Computed values

We ran PBE on Ta3Nb2C5 (space group #12) (ε_biax = +2.4% in the (001) plane, all other strains zero) and found that its density of states within about 0.2 eV of the Fermi level is 0.351 states/eV per atom, its energy relative to the unstrained cell is 29.23 meV/atom and its mean in-plane stress, positive in tension is 16.46 GPa.

When HfZr2Fe (space group #123) is calculated with WC, the calculated band gap is 0.0 eV.